Al(C2H5)2(EtCp) adsorbed on Al/Ru-terminated RuAl(110) by optB88-vdW//rev-vdW-DF2 (remark: the same calculation in rev-vdW-DF2 missed its lab check on binding energies; an adsorbate's ring lies on the surface, and has nearly left its metal) -> harmonic Gibbs free energy of adsorption at 10 Pa and 200 °C -1.46 eV, harmonic Gibbs free energy of adsorption at 10 Pa and 300 °C -1.10 eV, harmonic Gibbs free energy of adsorption at 10 Pa and 400 °C -0.74 eV
Ni(EtCp)2 adsorbed on Ni/Si-terminated NiSi(010) (axes b < a < c) by rev-vdW-DF2 (remark: this method missed its lab check on binding energies) -> harmonic Gibbs free energy of adsorption at 10 Pa and 200 °C -0.75 eV, harmonic Gibbs free energy of adsorption at 10 Pa and 300 °C -0.41 eV, harmonic Gibbs free energy of adsorption at 10 Pa and 400 °C -0.08 eV
SiF3CH3 adsorbed on Co/Si-terminated CoSi2(110) by optB88-vdW//rev-vdW-DF2 (remark: the same calculation in rev-vdW-DF2 missed its lab check on binding energies) -> harmonic Gibbs free energy of adsorption at 10 Pa and 200 °C 0.75 eV, harmonic Gibbs free energy of adsorption at 10 Pa and 300 °C 0.97 eV, harmonic Gibbs free energy of adsorption at 10 Pa and 400 °C 1.19 eV
AlCl on Al/Cu-terminated θ-CuAl₂(101) by r2SCAN+rVV10//rev-vdW-DF2 (remark: the same calculation in rev-vdW-DF2 missed its lab check on binding energies) -> harmonic Gibbs free energy of adsorption at 10 Pa and 200 °C -1.24 eV, harmonic Gibbs free energy of adsorption at 10 Pa and 300 °C -1.01 eV, harmonic Gibbs free energy of adsorption at 10 Pa and 400 °C -0.78 eV